Calculated properties

Compound, Symmetry, Case, Functional, Remark, E_f [eV]
monoclinic ordered Sn0.25Si0.25Ge0.5, Pm, "neutral Ge-on-Si antisite (next to 4 Ge), 32-atom supercell, elemental reference states", MACE-MPA-0 (machine-learned potential), -, -0.12
trigonal Sn2In3Au4Sb, P3m1, "neutral Sn-on-Au antisite (next to 1 Au, 1 In and 6 Sn), 30-atom supercell, elemental reference states", LAK, doubtful: it includes the strain energy of another functional's geometry, 1.38
monoclinic Y4SiSbTe2, P2/m, "neutral Si-on-Te antisite (site 1 of 2), 32-atom supercell, elemental reference states", PET-OMAD-S (machine-learned potential), -, 1.58
tetragonal Ni2CoMo, I4/mmm, "neutral Co-on-Ni antisite, 36-atom supercell, elemental reference states", DFT (r2SCAN), -, 0.46
monoclinic aluminium niobate (AlNbO4), P2/c, "neutral Al vacancy, 48-atom supercell, elemental reference states", DFT-PBEsol, -, 12.49
hexagonal Al4Ag6Y, P-6m2, "neutral H interstitial, 33-atom supercell, elemental reference states", DFT (LDA), doubtful: it includes the strain energy of another functional's geometry, 0.08
monoclinic AlGaIn6N8, Pm, "neutral N vacancy (site 6 of 8), 32-atom supercell, elemental reference states", r2SCAN+rVV10, doubtful: it includes the strain energy of another functional's geometry, 1.87
trigonal Al3GaIn2Sb6, P3m1, "neutral In vacancy (site 2 of 2), 36-atom supercell, elemental reference states", WC, doubtful: it includes the strain energy of another functional's geometry, 1.85